First-principles data

| Compound | Case | Method | Remark | Result |
|---|---|---|---|---|
| Pt(CH2CHCH2)(CH2CHCH)* decomposition to Pt(CH2CHCH2)* + CH2CHCH* on an Si-terminated PtSi(011) slab with axes labelled so that b < a < c | - | optB88-vdW//rev-vdW-DF2 | the same calculation in rev-vdW-DF2 missed its lab check; the barrier may be far too high, as the path may not begin at the reactant's lowest pose | energy barrier for the surface reaction from the adsorbed initial state 0.37 eV |
| a-In-Zn-O (cation ratio In:Zn = 1:1) | O atom (bonded to 2 In and 2 Zn; 2.81 Å from the defect) at an O vacancy (charge +2; the missing O was bonded to 2 In and 2 Zn; nearest metals In at 2.4 Å, In at 2.7 Å, Zn at 2.7 Å, Zn at 2.7 Å and Zn at 2.7 Å) | LAK on r2SCAN geometries | such values missed their lab check; a learned potential made the glass | nuclear quadrupole coupling constant C_Q of ¹⁷O -2.22 MHz |